When the reaction GeH4 → GeH3* + H* on clean Si(100)-p(2×2) with buckled dimers (lateral cell area: 1.18 nm²) is calculated with rev-vdW-DF2//r²SCAN+rVV10 (remark: r2SCAN+rVV10 missed its lab check on barriers; a lower path may exist), the energy barrier with respect to the adsorbed state is 0.37 eV and the saddle-point energy relative to the isolated reactants is -0.06 eV.
When the etch step (*O)3SiH + H2O(g) → (*O)3Si(OH) + H2(g) (H2O replacing H) on α-cristobalite SiO2(101) with 4.9 Si-H per nm² (periodic slab with a lateral area of 1.63 nm²) is calculated with HSE06-D3(BJ)//r²SCAN+rVV10 (remark: r2SCAN+rVV10 missed its lab check on barriers), the reaction barrier measured from the adsorbed initial state is 1.64 eV, the ΔE_TS vs. isolated reactants is 1.44 eV, the reverse activation barrier with respect to the adsorbed final state is 2.45 eV and the overall activation barrier including desorption (largest uphill energy difference from any state to a later one) is 1.64 eV.